CoLaO6Te [P312, no. 149]; r2SCAN+U; magnitude of e²qQ/h at the O site: 5.80 MHz; highest NQR transition frequency for O: 1.55 MHz
Ge6Ho4Ir7 [Im-3m, no. 229], 193Ir Mössbauer spectrum; r2SCAN; mean IS (vs. metallic Ir): -0.19 mm/s
Os2U [P6_3/mmc, no. 194]; r2SCAN; free-carrier plasma frequency: 2.99 eV; rms band velocity at the Fermi level: 2.31 ×10⁵ m/s; interconnect figure of merit ρλ: 14.1 ×10⁻¹⁶ Ω m²; smallest intraband plasma frequency: 2.28 eV; maximum plasma frequency: 4.06 eV; best-axis ρλ: 8.32 ×10⁻¹⁶ Ω m²
GdNiGeSi [Cmcm]; r2SCAN; cell volume per atom: 17.0 Å^3/atom
K3La2PrS6 [C2/m, no. 12]; r2SCAN+rVV10; mean Bader charge on potassium atoms: 0.81 e; mean Bader charge on lanthanum atoms: 1.92 e; mean Bader charge on praseodymium atoms: 1.97 e; mean Bader charge on sulfur atoms: -1.37 e
magnesium aluminate [Cm, no. 8]; r2SCAN+SOC; spin splitting ΔE_VB: 13 meV; SOC-induced conduction-band spin splitting: 0.00 meV
AgIn5 [P4/mmm, no. 123]; r2SCAN; ε_1 at 633 nm: -38; imaginary permittivity ε″ at 633 nm: 15
Y2MnSnO6 [R3], 119Sn Mössbauer spectrum; r2SCAN; Sn IS vs. CaSnO3 or SnO2: 0.22 mm/s; tin quadrupole splitting Δ: -0.17 mm/s; main component V_zz of the EFG tensor at Sn: 2.03 ×10²¹ V/m²; quadrupole asymmetry parameter for tin: 0.01